First-principles data

## orthorhombic TaV3Pd4 (Amm2, #38)
DFT (PBEsol) results
electronic density of states near the Fermi level (within about 0.4 eV): 0.900 states/eV per atom
E − E(I4mm ordering): -13.40 meV atom⁻¹

## cubic Sc4NiPt3Cu4Sn4 (P-43m, #215), (001)-plane biaxial strain: +1%
DFT (r2SCAN) results
electronic density of states near the Fermi level (within about 0.4 eV): 0.333 states/eV per atom
mean in-plane stress σ∥ (positive = tensile): 0.302 GPa

## tetragonal NiCu4 (P4_2/m, #84), at 12 GPa
hybrid DFT (HSE06) results
electronic density of states near the Fermi level (within about 0.4 eV): 0.254 states/eV per atom

## tetragonal In5GaTe8 (I-4, #82)
DFT (PBEsol) results
electronic density of states near the Fermi level (within about 0.4 eV): 0.281 states/eV per atom

## monoclinic Hf2NbVN4 (Cm, #8)
PBEsol+SOC results
electronic density of states near the Fermi level (within about 0.4 eV): 0.279 states/eV per atom

## rhombohedral TaSnSi4CGe5 (R3, #146)
DFT (LDA) results
electronic density of states near the Fermi level (within about 0.4 eV): 0.429 states/eV per atom

## orthorhombic ZrScRu (Pmmm, #47)
DFT (PBEsol) results
electronic density of states near the Fermi level (within about 0.4 eV): 0.816 states/eV per atom

## MgMoS4 (P2/c)
DFT (r2SCAN) results
electronic density of states near the Fermi level (within about 0.4 eV): 0.189 states/eV per atom

## monoclinic Sr2W3O8 (C2/m, #12)
DFT (LDA) results
remark: doubtful: a missing or small moment may come from starting with too little spin, or none
electronic density of states near the Fermi level (within about 0.4 eV): 0.147 states/eV per atom

## monoclinic Mn3Pd11 (C2/m, #12)
DFT (PBEsol) results
electronic density of states near the Fermi level (within about 0.4 eV): 1.056 states/eV per atom
near-EF spin polarization: 17.99 %
maximum local spin moment: 3.881 μ_B

## Nb2VSnSe8 (P3m1)
r2SCAN+rVV10 results
electronic density of states near the Fermi level (within about 0.4 eV): 0.470 states/eV per atom
near-EF spin polarization: 34.02 %
maximum local spin moment: 1.460 μ_B

## tetragonal FePt3Pd12 (P4/mmm, #123)
DFT (PBEsol) results
electronic density of states near the Fermi level (within about 0.4 eV): 1.418 states/eV per atom
near-EF spin polarization: -8.09 %
maximum local spin moment: 3.265 μ_B

## Ti3C2Si MAX phase, shear strain of +0.75% between the [11-20] and [0001] directions
DFT (PBEsol) results
electronic density of states near the Fermi level (within about 0.4 eV): 0.303 states/eV per atom
elastic strain energy: 0.326 meV atom⁻¹
shear stress τ: 1.211 GPa

## Ir2RhSe8 (P-1)
SOGGA11 results
electronic density of states near the Fermi level (within about 0.4 eV): 0.345 states/eV per atom

## trigonal Na2LiFeH6 (P-3m1, #164), parallel (FM) spin order
MS-PBEl results
electronic density of states near the Fermi level (within about 0.4 eV): 0.271 states/eV per atom
near-EF spin polarization: -100 %
maximum local spin moment: 1.089 μ_B

## orthorhombic Cr3C (Pnma, #62)
r2SCAN+rVV10 results
electronic density of states near the Fermi level (within about 0.4 eV): 0.758 states/eV per atom

## trigonal Ti9Mn3CN2 (P-3m1, #164)
DFT (r2SCAN) results
electronic density of states near the Fermi level (within about 0.4 eV): 0.731 states/eV per atom
near-EF spin polarization: -29.71 %
maximum local spin moment: 3.953 μ_B

## HfTiTe4 (Imma)
DFT (LDA) results
electronic density of states near the Fermi level (within about 0.4 eV): 0.431 states/eV per atom

## trigonal Ru5Pt2Si2Ge2 (P3m1, #156), at 20 GPa
DFT (r2SCAN) results
electronic density of states near the Fermi level (within about 0.4 eV): 0.548 states/eV per atom

## trigonal Ir2CoPdSi2 (P3m1, #156), (0001)-plane biaxial strain: -3%
hybrid DFT (HSE06) results
electronic density of states near the Fermi level (within about 0.4 eV): 0.273 states/eV per atom
near-EF spin polarization: -13.90 %
maximum local spin moment: 2.217 μ_B

## cubic MnPdNi4 (F-43m, #216), two-up, two-down spin sequence
HISS results
remark: doubtful: the cells may be in different spin or electronic states, so their differences needn't come from the stated change
electronic density of states near the Fermi level (within about 0.4 eV): 0.257 states/eV per atom
maximum local spin moment: 4.492 μ_B
energy difference ΔE with respect to the FM-initialised solution: -574.3 meV per Mn atom

## V3Zn (Pm-3m), no spin
optB88-vdW results
electronic density of states near the Fermi level (within about 0.4 eV): 1.279 states/eV per atom

## La4Li4SiGe3 (C2)
HSE12 results
electronic density of states near the Fermi level (within about 0.4 eV): 0.416 states/eV per atom

## WCrCo6 (Pmm2)
DFT (r2SCAN) results
remark: doubtful
electronic density of states near the Fermi level (within about 0.4 eV): 0.853 states/eV per atom
near-EF spin polarization: -40.20 %
maximum local spin moment: 2.611 μ_B